Calculated properties

At the r²SCAN+rVV10 level, the reaction Si-CH3 + H2O → Si-OH + CH4 of one molecule with one Si-CH3 bond in amorphous hydrogenated silicon carbide (a-SiC:H) containing 42 at.% hydrogen (Si40C44H60 model) (at one 1.88 Å bond picked for a low transition state, with the attacked Si bonded to 2 C and 2 Si, and the leaving C to 3 H and 1 Si at angles of 108°, 109° and 114° to the bond, at the transition state) (remark: the glass is a bond-switching model) shows an imaginary wavenumber ν̃‡ with the spectator glass atoms fixed of 1085 cm^-1, a Si–C distance (attacked atom to leaving atom) of 2.26 Å, a Si···O separation of the attacked centre and the guest molecule's O of 1.93 Å, an O(molecule)–H(transferred) distance of 1.15 Å and a leaving C–transferred H separation of 1.45 Å.

According to transition-state theory on r²SCAN+rVV10, MoCl5 adsorbed on a full inhibitor layer of aniline (bound by aniline + OH* → C6H6N* + H2O; 2.3 per nm²), less one molecule per cell, on hydroxylated monoclinic ZrO2(-111), with 4.5 bridging OH per nm² (1.33 nm² cell, gas at 10 Pa) (remark: not checked against measurements; with estimated vibrations) has a log10 θ_mol,eq (fractional, non-reactive) at 400 °C of 0.0.

At the LC-ωPBE-D3(BJ)/SMD//B3LYP-D4 with no outer waters level, ligand substitution in water (C2H6O7P2²⁻ + [Bi(H2O)8]³⁺ ⇌ [Bi(C2H6O7P2)(H2O)6]⁺ + 2 H2O) (ligand, in any protonation state: 1-hydroxyethane-1,1-diphosphonate) (remark: the same calculation in ωB97M-V/SMD missed its lab check; the method's mean absolute error on like measurements is 8.8 log units) shows a decadic logarithm of the complexation constant at 25 °C of 20.3.

According to HSE, Cl on O's site in amorphous In-Ga-Zn oxide (In:Ga:Zn = 5:1:3) (Fermi level at the conduction band minimum, against ½Cl2 and ½O2) (remark: a learned potential made the glass; not checked against measurements; some sites trap no further electrons) has a standard deviation of the formation energy over sites, charge state +1 of 0.81 eV.

According to LAK on r²SCAN geometries, a Ga atom (neighbours O at 1.82, 1.89, 1.91 and 1.92 Å; nearest metal Ga at 3.11 Å; 1.91 Å from the defect) at an O vacancy (charge +2; the missing O was bonded to 4 Ga; nearest metals Ga at 1.9 Å, Ga at 2.1 Å, Ga at 2.2 Å, Ga at 2.4 Å and Ga at 3.6 Å) in amorphous ternary oxide containing gallium and zinc in a mole ratio of 5 to 1 (remark: such values missed their lab check; a learned potential made the glass) has a ⁷¹Ga quadrupole coupling C_Q (eQV_zz/h) of -20.9 MHz and an electric field gradient asymmetry parameter of 0.32.

At the collision theory for hard spheres 5 Å across level, the protonolysis reaction AlH(CH3)2(g) + HCOOH(g) → AlH(HCOO)(CH3)(g) + CH4(g) (remark: not checked against measurements; no saddle was found, and the real rate may be far lower) shows an upper bound on log10(k∞/cm³ molecule⁻¹ s⁻¹) at 100 °C of -9.4, an upper bound on log10(k∞/cm³ molecule⁻¹ s⁻¹) at 200 °C of -9.3, an upper bound on log10(k∞/cm³ molecule⁻¹ s⁻¹) at 300 °C of -9.3 and an upper bound on log10(k∞/cm³ molecule⁻¹ s⁻¹) at 400 °C of -9.2.

At the r²SCAN-D4//PBE0-D3(BJ) level, the gas-phase reaction BMe2(CH2Ph) → BMe2 + CH2Ph (remark: not checked against measurements) shows a BDE at 298 K of 342.4 kJ/mol.

At the HSE06 on r²SCAN+rVV10 geometries level, Gd_Hf–V_O pair at the 180° (010) DW in polar o-phase HfO2 (Pca2_1) (opposite sign of tetragonal distortion in the two domains, no polar-layer offset, local Pbca structure, defect of charge +1 at fractional coordinates (0, 0, 0) and (0.25, -0.25, 0.25) of the paraelectric parent, 3-coordinated oxygen site, wall area 53 Å² per defect) (remark: not checked against measurements; uncorrected for its images' field, which can attract the wall) shows a defect–domain-wall binding energy (positive = attractive) of 0.038 eV and an absolute domain-to-domain energy difference of the defect of 0.000 eV.

According to HSE, a titanium-on-silicon substitution in beta-N4Si3 [P63/m] (lowest-energy structure taken separately for each charge) (remark: the supercell may bias an open shell's anisotropy; not checked against measurements) has a change in defect formation energy at -1.5% volumetric strain under hydrostatic deformation, charge state -1, Fermi level at the VBM of 235 meV, a change in defect formation energy at +1.5% volumetric strain under hydrostatic deformation, charge state -1, Fermi level at the VBM of -235 meV, a ΔE_form (-2% biaxial strain, (001) plane, q = -1, EF at VBM) of 307 meV, a ΔE_form (+2% biaxial strain, (001) plane, q = -1, EF at VBM) of -388 meV, an E_form(ε = -1%) − E_form(ε = 0), uniaxial σ ∥ [100], q = -1, EF = EV, lowest-energy orientation of 18 meV and an E_form(ε = +1%) − E_form(ε = 0), uniaxial σ ∥ [100], q = -1, EF = EV, lowest-energy orientation of -98 meV.

According to r²SCAN, an O atom (bonded to 2 In and 1 Ga; 2.65 Å from the defect) at interstitial H (charge -1; as H on metal; nearest metals In at 1.8 Å, In at 2.7 Å, In at 2.7 Å, In at 3.1 Å and In at 3.1 Å) in amorphous In-Ga-Zn-O (In:Ga:Zn = 10:1:1) (remark: not checked against measurements; a learned potential made the glass; usually not the lowest form at this charge; without the cell's charged background, about 0.2 eV higher per unit of positive charge; with the core hole its sign may differ) has an initial-state O 1s core-level binding energy shift relative to the O average in the defect-free film of -0.83 eV and a ΔEB(O 1s, initial state) with respect to the same site in the defect-free cell of -0.54 eV.

At the PBE0-D3(BJ)//ωB97X-D3(BJ) level, dissociative electron attachment to gas-phase RhF(OH) producing RhF⁻ and OH (remark: not checked against measurements; a ground state's spin is unsure) shows a 0 K thermochemical threshold energy of 2.14 eV.

According to RPBE on rescaled r²SCAN geometries, migration of the helium interstitial in Al3Sc [Pm-3m] (remark: not checked against measurements) has a migration barrier for 3D diffusion without ZPE correction of 0.98 eV and a 3D diffusion barrier with r2SCAN zero-point correction of 0.97 eV.